We ran r²SCAN on a neutral Si vacancy in Y3Rh9Sn3Si2 (space group P-62m) (34-atom cell, from the pure elements) and found that its E_form is 3.20 eV. When a v_{Te} (q = 0) center (site 3 of 3) in HgZnSTe (space group #156) (36-atom cell, from the pure elements) is calculated with AM05 (remark: doubtful: it includes the strain energy of another functional's geometry), the E_form is 1.74 eV. We ran PBEsol+D3 on a neutral Na vacancy in NaLi2LaBi2 (space group C2/m) (24-atom cell, from the pure elements) (remark: doubtful: it includes the strain energy of another functional's geometry) and found that its E_form is 1.33 eV. We ran PET-OMAD-S (machine-learned potential) on a v_{Ba} (q = 0) center in BaSrPdAg (space group #216) (32-atom cell, from the pure elements) and found that its E_form is 1.93 eV. We ran BEEF-vdW on a v_{Ru} (q = 0) center (site 3 of 4) in TaRu2RhAl2 (space group #99) (48-atom cell, from the pure elements) (remark: doubtful: it includes the strain energy of another functional's geometry) and found that its E_form is 1.61 eV. We ran WC on a v_{O} (q = 0) center (next to 1 Ge and 2 Hf) in Hf2TiGeO8 (space group #10) (24-atom cell, from the pure elements) (remark: doubtful: it includes the strain energy of another functional's geometry) and found that its E_form is 5.07 eV. When a v_{Te} (q = 0) center (site 2 of 3) in InGa3Te3S (space group #156) (32-atom cell, from the pure elements) is calculated with DFT-LDA (remark: doubtful: it includes the strain energy of another functional's geometry), the E_form is 2.62 eV. When a v_{Fr} (q = 0) center in FrRbSb3 (space group #69) (30-atom cell, from the pure elements) is calculated with PBEsol+SOC (remark: doubtful: it includes the strain energy of another functional's geometry), the E_form is 1.70 eV. We ran r²SCAN on a v_{Te} (q = 0) center in Ti4BTe2 (space group #87) (28-atom cell, from the pure elements) and found that its E_form is 3.40 eV. When a v_{Li} (q = 0) center (site 3 of 3) in Li7NbO6 (space group #146) (28-atom cell, from the pure elements) is calculated with PET-OMat-S+D3(BJ) (machine-learned potential), the E_form is 4.30 eV. When a Ga_{In} (q = 0) center in InGaF6 (space group #163) (48-atom cell, from the pure elements) is calculated with HSE (remark: doubtful: it includes the strain energy of another functional's geometry), the E_form is -0.34 eV. When a v_{Nb} (q = 0) center in NbS2F2 (space group #2) (30-atom cell, from the pure elements) is calculated with HSE06+D3(BJ) (remark: doubtful: it includes the strain energy of another functional's geometry), the E_form is 6.09 eV. We ran optB88-vdW on a v_{Br} (q = 0) center (site 1 of 4) in TcBr3 (space group #59) (32-atom cell, Br-rich) and found that its E_form is 2.69 eV. When a v_{Ag} (q = 0) center (site 1 of 2) in Ag2CuSiS4 (space group #82) (32-atom cell, from the pure elements) is calculated with r2SCAN+rVV10, the E_form is 1.10 eV. When a Cl_{Se} (q = 0) center (site 3 of 3) in WSe6ICl6 (space group #2) (28-atom cell, from the pure elements) is calculated with rVV10, the E_form is -0.36 eV. When an I_{i} (q = 0) center in NaNiO6I (space group #149) (27-atom cell, from the pure elements) is calculated with r²SCAN, the E_form is 3.08 eV. When a Zr_{Nb} (q = 0) center in ZrTiNbN3 (space group #15) (36-atom cell, from the pure elements) is calculated with r²SCAN, the E_form is -1.47 eV. We ran r2SCAN+rVV10 on a v_{O} (q = 0) center (3-fold site) in MgCoCuO4 (space group #74) (28-atom cell, from the pure elements) (remark: doubtful: it includes the strain energy of another functional's geometry) and found that its E_form is 3.80 eV. We ran GGA-PBEsol on a v_{Si} (q = 0) center (next to 1 C) in SnSi3C (space group #12) (30-atom cell, from the pure elements) and found that its E_form is -1.25 eV. We ran AM05 on a neutral Co vacancy in Sc4CoPd2Zn (space group R-3m) (32-atom cell, from the pure elements) (remark: doubtful: it includes the strain energy of another functional's geometry) and found that its E_form is 1.07 eV. When a v_{Co} (q = 0) center in CoTeBr (space group #8) (36-atom cell, from the pure elements) is calculated with r2SCAN+rVV10, the E_form is 1.15 eV. We ran r2SCAN+rVV10 on a v_{Cu} (q = 0) center in Hf2FeCu (space group #225) (32-atom cell, from the pure elements) (remark: doubtful: it includes the strain energy of another functional's geometry) and found that its E_form is 1.45 eV. When a Nb_{Si} (q = 0) center (10-fold site) in Ti2NbSi6 (space group #21) (36-atom cell, from the pure elements) is calculated with r²SCAN, the E_form is 1.92 eV. When a v_{Sc} (q = 0) center in a sheet of Sc2CF2 (35-atom cell, from the pure elements) is calculated with GGA-PBEsol, the E_form is 7.36 eV.